Compound; Space group; Method; Result
La₃AsO₃; C2/m; DFT-r2SCAN; "square root of the per-axis mean-square displacement (MSD) of La at 298 K 0.086 angstrom; square root of the per-axis mean-square displacement (MSD) of As at 298 K 0.099 angstrom; square root of the per-axis mean-square displacement (MSD) of O at 298 K 0.096 angstrom"
Cu3Si; Pm-3m; DFT-r2SCAN; "square root of the per-axis mean-square displacement (MSD) of Cu at 298 K 0.083 angstrom; square root of the per-axis mean-square displacement (MSD) of Si at 298 K 0.078 angstrom"
AlV₃C₂; P6₃/mmc; DFT-r2SCAN; "square root of the per-axis mean-square displacement (MSD) of V at 298 K 0.050 angstrom; square root of the per-axis mean-square displacement (MSD) of Al at 298 K 0.072 angstrom; square root of the per-axis mean-square displacement (MSD) of C at 298 K 0.057 angstrom"
KAlC₂O₆; R3̄; DFT-r2SCAN; "square root of the per-axis mean-square displacement (MSD) of K at 298 K 0.115 angstrom; square root of the per-axis mean-square displacement (MSD) of Al at 298 K 0.078 angstrom; square root of the per-axis mean-square displacement (MSD) of C at 298 K 0.078 angstrom; square root of the per-axis mean-square displacement (MSD) of O at 298 K 0.094 angstrom"
2H delafossite cuprous aluminate; -; DFT-r2SCAN; "square root of the per-axis mean-square displacement (MSD) of Cu at 298 K 0.086 angstrom; square root of the per-axis mean-square displacement (MSD) of Al at 298 K 0.058 angstrom; square root of the per-axis mean-square displacement (MSD) of O at 298 K 0.062 angstrom"
Rh₂Sr₃O₆; R3̄c; DFT-r2SCAN; "square root of the per-axis mean-square displacement (MSD) of Sr at 298 K 0.076 angstrom; square root of the per-axis mean-square displacement (MSD) of Rh at 298 K 0.062 angstrom; square root of the per-axis mean-square displacement (MSD) of O at 298 K 0.080 angstrom"
Ti₂ZrO₆; Cm; DFT-r2SCAN; "square root of the per-axis mean-square displacement (MSD) of Zr at 298 K 0.078 angstrom; square root of the per-axis mean-square displacement (MSD) of Ti at 298 K 0.065 angstrom; square root of the per-axis mean-square displacement (MSD) of O at 298 K 0.086 angstrom"
scheelite-type hafnium orthosilicate; -; DFT-r2SCAN; "square root of the per-axis mean-square displacement (MSD) of Hf at 298 K 0.050 angstrom; square root of the per-axis mean-square displacement (MSD) of Si at 298 K 0.052 angstrom; square root of the per-axis mean-square displacement (MSD) of O at 298 K 0.064 angstrom"